Calculated properties

Crystal & Symmetry & System & Functional & Longest distance from Ba to its first shell of neighbours [Å] & Strain normal to the (100) plane [%] \\
\hline
Ba2 Lu2 O5 & Ima2 & +1.5% (100) biaxial strain & r²SCAN & 2.974 & -1.302 \\